DFT results

With r2SCAN+U, we obtain for CrNaF$_{4}$ (P2$_{1}$/c, No. 14) a bulk modulus B$_{0}$ of 50 GPa.

Calculations on CuBa$_{2}$O$_{2}$Br (R-3m, No. 166) with r2SCAN+rVV10 yield a bulk modulus B$_{0}$ of 48 GPa.

With r2SCAN+rVV10, we obtain for InPdSb (F-43m, No. 216) a bulk modulus B$_{0}$ of 96 GPa.

With r2SCAN meta-GGA, we obtain for AlLaCaO$_{4}$ (I4mm, No. 107) a bulk modulus B$_{0}$ of 169 GPa.

Calculations on Al$_{7}$BN$_{8}$ (Cm, No. 8) with r2SCAN meta-GGA yield a bulk modulus B$_{0}$ of 221 GPa.

Experiment gives GaAs (F-43m) a bulk modulus of 74.9 GPa (300 K). With r2SCAN meta-GGA, we obtain for SC16 GaAs (Pa-3) a bulk modulus B$_{0}$ of 68 GPa.

With r2SCAN meta-GGA, we obtain for ZnPdTi$_{4}$ (P4/mmm, No. 123) a bulk modulus B$_{0}$ of 135 GPa.

Calculations on SnMnF$_{4}$ (Cmc2$_{1}$, No. 36) with r2SCAN+U yield a bulk modulus B$_{0}$ of 34 GPa.

Calculations on nickel metasilicate (C2/c, No. 15) with r2SCAN+U yield a bulk modulus B$_{0}$ of 125 GPa.

Calculations on FeRaO$_{3}$ (P4/mbm, No. 127) with r2SCAN meta-GGA yield a bulk modulus B$_{0}$ of 105 GPa.

Calculations on Al$_{2}$Co$_{3}$B$_{2}$ (Cmmm, No. 65) with r2SCAN meta-GGA yield a bulk modulus B$_{0}$ of 205 GPa.

With r2SCAN meta-GGA, we obtain for RbHSeO$_{3}$ (P-1, No. 2) a bulk modulus B$_{0}$ of 21 GPa.

With r2SCAN meta-GGA, we obtain for Ho$_{4}$BS$_{3}$ (Cmmm, No. 65) a bulk modulus B$_{0}$ of 96 GPa.

Calculations on GaIr2O6 (P321) with r2SCAN meta-GGA yield a bulk modulus B$_{0}$ of 255 GPa.

Calculations on L21 AlVCo$_{2}$ with r2SCAN meta-GGA yield a bulk modulus B$_{0}$ of 206 GPa.

Calculations on Sb$_{8}$Se$_{3}$ (R-3m, No. 166) with r2SCAN+rVV10 yield a bulk modulus B$_{0}$ of 38 GPa.

Calculations on ZnCd$_{3}$Te$_{4}$ (I-42m, No. 121) with r2SCAN+rVV10 yield a bulk modulus B$_{0}$ of 45 GPa.

With r2SCAN meta-GGA, we obtain for calcium hydrosulfide (Pnnm, No. 58) a bulk modulus B$_{0}$ of 30 GPa.

Calculations on RuSi$_{2}$ (Cmce, No. 64) with r2SCAN meta-GGA yield a bulk modulus B$_{0}$ of 201 GPa.

Calculations on Li3RhH4 (Cmcm) with r2SCAN meta-GGA yield a bulk modulus B$_{0}$ of 42 GPa.

With r2SCAN meta-GGA, we obtain for SnMg$_{2}$GeN$_{4}$ (Pmn2$_{1}$, No. 31) a bulk modulus B$_{0}$ of 148 GPa.

Calculations on Zr5Bi (R32) with r2SCAN meta-GGA yield a bulk modulus B$_{0}$ of 98 GPa.

Calculations on copper(II) chromate (P-1, No. 2) with r2SCAN+U yield a bulk modulus B$_{0}$ of 28 GPa.

With r2SCAN meta-GGA, we obtain for K3Sb (P63/mmc) a bulk modulus B$_{0}$ of 13 GPa.

Calculations on HfZr5N6 (P63/mcm) with GGA-PBEsol yield a bulk modulus B$_{0}$ of 268 GPa.

Calculations on Ni$_{2}$Ge$_{3}$O$_{8}$ (Cmce, No. 64) with r2SCAN+U yield a bulk modulus B$_{0}$ of 174 GPa.

Calculations on SnZn$_{2}$S$_{4}$ (I-4, No. 82) with r2SCAN meta-GGA yield a bulk modulus B$_{0}$ of 44 GPa.

Calculations on Cs2CoSe2 (Ibam) with r2SCAN meta-GGA yield a bulk modulus B$_{0}$ of 20 GPa.

With r2SCAN meta-GGA, we obtain for Zn2In2O5 (R3m) a bulk modulus B$_{0}$ of 154 GPa.

Calculations on Y$_{2}$AsS (R-3m, No. 166) with r2SCAN meta-GGA yield a bulk modulus B$_{0}$ of 88 GPa.

With r2SCAN+U, we obtain for MnP$_{4}$O$_{12}$ (Pbcn, No. 60) a bulk modulus B$_{0}$ of 25 GPa.

With r2SCAN meta-GGA, we obtain for Ni$_{4}$Ta$_{3}$ (I4/mmm, No. 139) a bulk modulus B$_{0}$ of 231 GPa.